CdS [P63/mmc], at 3 GPa by LDA (remark: doubtful: it includes the strain energy of another functional's geometry) -> enthalpy relative to the wurtzite phase 41.18 meV/atom